Computed values

compound	symmetry	method	remark	result
Ba2Ni2Sn	C2/c	SevenNet-0 (machine-learned potential)	-	min. optical phonon freq. at Γ (imag. as negative) 53.30 cm⁻¹
AgCl4	C2/m	PBEsol+D3	doubtful	average DOS within approximately ±0.2 eV of the Fermi level 0.594 states/eV per atom